Q: What does r²SCAN+U give for iron orthovanadate (I4₁md)?
A: The weak ferromagnetic magnetization μ_0M is 0 mT.